Calculated properties

## non-crystalline In–Ga–Zn oxide with [In]:[Ga]:[Zn] = 1:3:2, In atom (bonded to 5 O; 3.84 Å from the defect) at an O vacancy (charge +2; the missing O was bonded to 3 Ga; nearest metals Ga at 1.7 Å, Ga at 1.9 Å, Zn at 3.1 Å, Zn at 3.3 Å and Ga at 3.4 Å)
r2SCAN results
remark: such values missed their lab check, which had only other elements; a learned potential made the glass; includes a lasting rearrangement of the glass
C_Q(¹¹⁵In): -244 MHz
η$_{Q}$: 0.48

## amorphous InGaZnO4 of low density (5.24 g/cm³), In atom (bonded to 5 O; 2.68 Å from the defect) at interstitial H (charge +1; as a hydroxyl; nearest metals Zn at 2.4 Å, Zn at 2.4 Å, In at 2.7 Å, In at 2.7 Å and In at 2.7 Å)
r2SCAN results
remark: such values missed their lab check, which had only other elements; a learned potential made the glass
C_Q(¹¹⁵In): 405 MHz
η$_{Q}$: 0.10

## non-crystalline In–Ga–Zn oxide with [In]:[Ga]:[Zn] = 1:2:1, In atom (bonded to 6 O; 3.59 Å from the defect) at an O vacancy holding one H (charge +1; as H on metal; the missing O was bonded to 1 Ga and 3 Zn; nearest metals Zn at 1.7 Å, Zn at 1.9 Å, Zn at 2.1 Å, Ga at 2.7 Å and In at 3.5 Å)
r2SCAN results
remark: such values missed their lab check, which had only other elements; a learned potential made the glass
C_Q(¹¹⁵In): -219 MHz
η$_{Q}$: 0.75

## In-Ga-O in the amorphous phase (In:Ga at. ratio 3:1), In atom (bonded to 5 O; 3.66 Å from the defect) at an O vacancy holding one H (charge +1; as H on metal; the missing O was bonded to 1 In and 2 Ga; nearest metals Ga at 2.1 Å, In at 2.3 Å, Ga at 2.7 Å, Ga at 3.3 Å and In at 3.5 Å)
r2SCAN results
remark: such values missed their lab check, which had only other elements; a learned potential made the glass
C_Q(¹¹⁵In): 317 MHz
η$_{Q}$: 0.55

## non-crystalline In–Ga–Zn oxide with [In]:[Ga]:[Zn] = 3:1:1, In atom (bonded to 5 O; 3.15 Å from the defect) at an O vacancy holding two H (charge 0; as two H on metals; the missing O was bonded to 3 In and 1 Ga; nearest metals Ga at 1.8 Å, In at 2.3 Å, In at 2.7 Å, In at 2.7 Å and In at 3.4 Å)
r2SCAN results
remark: such values missed their lab check, which had only other elements; a learned potential made the glass
C_Q(¹¹⁵In): -190 MHz
η$_{Q}$: 0.32

## non-crystalline In–Ga–Zn oxide with [In]:[Ga]:[Zn] = 2:2:1, In atom (bonded to 5 O; 3.14 Å from the defect) at interstitial H (charge -1; as H on metal; nearest metals In at 1.8 Å, In at 2.0 Å, Ga at 2.8 Å, In at 3.1 Å and Zn at 3.2 Å)
LAK on r2SCAN geometries results
remark: such values missed their lab check, which had only other elements; a learned potential made the glass; usually not the lowest form at this charge
C_Q(¹¹⁵In): 315 MHz

## amorphous In-Ga-Zn oxide (In:Ga:Zn = 3:1:2), In atom (bonded to 5 O and 1 H; to 5 O without the defect; 2.29 Å from the defect) at an O vacancy holding one H (charge +1; as H on metal; the missing O was bonded to 4 In; nearest metals In at 2.0 Å, In at 2.3 Å, In at 2.4 Å, In at 2.4 Å and In at 3.4 Å)
r2SCAN results
remark: such values missed their lab check, which had only other elements; a learned potential made the glass; the structure isn't a minimum in HSE06; includes a lasting rearrangement of the glass
C_Q(¹¹⁵In): -169 MHz
η$_{Q}$: 0.39

## amorphous In-Ga-Zn oxide (In:Ga:Zn = 2:1:1), In atom (bonded to 4 O; to 5 O without the defect; 2.65 Å from the defect) at an O vacancy holding two H (charge 0; as two H on metals; the missing O was bonded to 4 In; nearest metals In at 1.9 Å, In at 2.4 Å, In at 2.6 Å, In at 3.5 Å and In at 3.6 Å)
LAK on r2SCAN geometries results
remark: such values missed their lab check, which had only other elements; a learned potential made the glass; includes a lasting rearrangement of the glass
C_Q(¹¹⁵In): -224 MHz

## In-Zn-O in the amorphous phase (In:Zn at. ratio 1:1), In atom (bonded to 5 O at 2.09 to 2.22 Å), non-defective cell, melt-quench realization 1
r2SCAN with semicore states results
remark: such values missed their lab check, which had only other elements; a learned potential made the glass; the sign means little, as η is near 1
C_Q(¹¹⁵In): 205 MHz

## In-Zn-O in the amorphous phase (In:Zn at. ratio 2:1), In atom (bonded to 5 O; 2.62 Å from the defect) at interstitial H (charge +1; as a hydroxyl; nearest metals Zn at 2.4 Å, Zn at 2.5 Å, In at 2.6 Å, In at 2.7 Å and In at 2.9 Å)
HSE06 on r2SCAN geometries results
remark: such values missed their lab check, which had only other elements; a learned potential made the glass
C_Q(¹¹⁵In): 205 MHz

## amorphous In$_{2}$O$_{3}$, In atom (bonded to 6 O; 3.72 Å from the defect) at an O vacancy holding one H (charge +1; as H on metal; the missing O was bonded to 4 In; nearest metals In at 1.9 Å, In at 2.2 Å, In at 2.3 Å, In at 2.5 Å and In at 3.7 Å)
LAK on r2SCAN geometries results
remark: such values missed their lab check, which had only other elements; a learned potential made the glass
C_Q(¹¹⁵In): -130 MHz

## non-crystalline In–Ga–Zn oxide with [In]:[Ga]:[Zn] = 1:1:2, In atom (with a share of the trapped electrons; neighbours O at 2.12, 2.20, 2.26, 2.28 and 2.32 Å; nearest metal Ga at 2.93 Å; 3.22 Å from the defect) at interstitial H (charge -1; as a hydroxyl; nearest metals Zn at 2.3 Å, In at 2.5 Å, In at 2.8 Å, Zn at 2.8 Å and Ga at 3.1 Å)
HSE06 on r2SCAN geometries results
remark: such values missed their lab check, which had only other elements; a learned potential made the glass; it may ionize in a larger cell; metals trap two of the electrons, and in HSE06 such forms are almost never as stable as charge +1; includes a lasting rearrangement of the glass
C_Q(¹¹⁵In): 106 MHz
η$_{Q}$: 0.41

## non-crystalline In–Ga–Zn oxide with [In]:[Ga]:[Zn] = 4:2:3, In atom (bonded to 5 O; 2.96 Å from the defect) at interstitial H (charge -1; as H on metal; nearest metals In at 1.9 Å, In at 2.1 Å, In at 3.0 Å, Zn at 3.3 Å and Ga at 3.6 Å)
LAK on r2SCAN geometries results
remark: such values missed their lab check, which had only other elements; a learned potential made the glass; usually not the lowest form at this charge
C_Q(¹¹⁵In): 203 MHz

## non-crystalline In–Ga–Zn oxide with [In]:[Ga]:[Zn] = 5:1:3, In atom (bonded to 5 O; to 6 O without the defect; 2.66 Å from the defect) at an O vacancy (charge 0; the missing O was bonded to 3 In and 1 Zn; nearest metals In at 1.7 Å, In at 1.8 Å, In at 2.7 Å, Zn at 2.7 Å and In at 3.6 Å)
HSE06 on r2SCAN geometries results
remark: such values missed their lab check, which had only other elements; a learned potential made the glass; the sign means little, as η is near 1
C_Q(¹¹⁵In): -190 MHz

## In-Zn-O in the amorphous phase (In:Zn at. ratio 1:3), In atom (bonded to 4 O; to 5 O without the defect; 2.62 Å from the defect) at an O vacancy (charge +2; the missing O was bonded to 4 In; nearest metals In at 2.2 Å, In at 2.5 Å, In at 2.6 Å, In at 2.6 Å and Zn at 2.9 Å)
HSE06 on r2SCAN geometries results
remark: such values missed their lab check, which had only other elements; a learned potential made the glass
C_Q(¹¹⁵In): 397 MHz

## non-crystalline In–Ga–Zn oxide with [In]:[Ga]:[Zn] = 2:1:3, In atom (bonded to 6 O; to 5 O without the defect; 3.81 Å from the defect) at an O vacancy holding one H (charge -1; as H on metal; the missing O was bonded to 1 In, 2 Ga and 1 Zn; nearest metals Ga at 1.3 Å, In at 1.7 Å, Zn at 2.7 Å, Ga at 3.1 Å and Zn at 3.3 Å)
HSE06 on r2SCAN geometries results
remark: such values missed their lab check, which had only other elements; a learned potential made the glass; metals trap two of the electrons, and in HSE06 such forms are almost never as stable as charge +1
C_Q(¹¹⁵In): 180 MHz

## non-crystalline In–Ga–Zn oxide with [In]:[Ga]:[Zn] = 10:1:1, In atom (bonded to 6 O; 3.69 Å from the defect) at an O vacancy holding one H (charge -1; as H on metal; the missing O was bonded to 4 In; nearest metals In at 1.7 Å, In at 1.9 Å, In at 2.2 Å, In at 3.1 Å and In at 3.7 Å)
r2SCAN results
remark: such values missed their lab check, which had only other elements; a learned potential made the glass; it may ionize in a larger cell; metals trap two of the electrons, and in HSE06 such forms are almost never as stable as charge +1
C_Q(¹¹⁵In): 78 MHz
η$_{Q}$: 0.49

## In-Zn-O in the amorphous phase (In:Zn at. ratio 1:2), In atom (bonded to 5 O; to 6 O without the defect; 2.62 Å from the defect) at an O vacancy holding two H (charge 0; as two H on metals; the missing O was bonded to 4 In; nearest metals In at 2.3 Å, In at 2.6 Å, In at 2.6 Å, In at 2.8 Å and Zn at 3.0 Å)
HSE06 on r2SCAN geometries results
remark: such values missed their lab check, which had only other elements; a learned potential made the glass
C_Q(¹¹⁵In): 374 MHz

## non-crystalline In–Ga–Zn oxide with [In]:[Ga]:[Zn] = 2:1:2, In atom (bonded to 5 O; 3.54 Å from the defect) at an O vacancy (charge 0; the missing O was bonded to 2 In, 1 Ga and 1 Zn; nearest metals Zn at 1.5 Å, In at 1.9 Å, Ga at 2.5 Å, In at 2.6 Å and Zn at 3.1 Å)
HSE06 on r2SCAN geometries results
remark: such values missed their lab check, which had only other elements; a learned potential made the glass
C_Q(¹¹⁵In): 272 MHz